Computed values

Q: What does r²SCAN give for neutral sulfur on the carbon site in Zr3C2S (P6_3/mmc, hexagonal) (calculated in a cell of 48 atoms)?
A: The N(E) within ~0.4 eV of EF is 0.287 states/eV per atom.

Q: What does SCAN+rVV10 give for the ScSbO4(001) surface (P2_1/c, monoclinic) (thickness t = 10.5 Å)?
A: The E_vac − E_CBM is 4.5 eV.

Task: estimate the GGA-PBEsol result for InAl2P2Sb (Imm2, orthorhombic).
Answer: bulk modulus B0 68 GPa

Task: estimate the r²SCAN result for the (110) surface of TiRuRhIn (F-43m) (4.4 Å film).
Answer: theoretical electronic band gap 0.0 eV

Task: estimate the optB88-vdW result for a neutral vacant tin site (next to 5 S and 1 Se) in a sheet of Sn2PtS5Se (27-atom supercell, elemental reference states) (remark: doubtful: it includes the strain energy of another functional's geometry).
Answer: ΔEf 3.4 eV

Q: What does r²SCAN+D3(BJ)-ATM give for Bi substituting for Te in Li8N2Te (I41md) (1 in 4) (remark: doubtful: the moment doesn't fit the electron count, so bands are partly filled on this k-mesh)?
A: The net spin magnetic moment per cell is 0.669 Bohr magnetons and the largest single-site spin moment (m_max) is 0.096 Bohr magnetons.

Task: estimate the r²SCAN+SOC result for Zr2V3Al (R-3m).
Answer: E_form -0.1 eV atom⁻¹

Q: What does r²SCAN give for lanthanum platinum germanide (La3Pt2Ge2) (Immm, orthorhombic)?
A: The cell parameter a is 4.339 Å, the length of lattice vector b is 4.402 Å, the c lattice constant is 18.65 Å, the crystal density is 8.874 g/cc, the average nearest-neighbor distance ⟨dNN⟩ is 2.802 Å and the avg. distance from Pt to its 5 NNs is 2.749 Å.

Q: What does r²SCAN give for Hf3Ni2Zn9 intermetallic (Immm, orthorhombic)?
A: The volume per atom is 15 Å^3/atom.

Task: estimate the r²SCAN result for a neutral Se-on-S antisite (site 6 of 7) in Cd7HgS7Se (R3m) (48-atom cell).
Answer: theoretical widest band gap in the vicinity of the Fermi level 0.618 eV and theoretical E_gap (HOMO-LUMO) 0.618 eV

Task: estimate the evGW@r²SCAN result for argyrodite Li6PO5Cl.
Answer: theoretical widest band gap in the vicinity of the Fermi level 9.440 eV and theoretical E_gap (HOMO-LUMO) 9.440 eV

Q: What does rev-vdW-DF2 give for sulfur (S) (C2/c, monoclinic)?
A: The average electron effective mass is 0.39 m_0.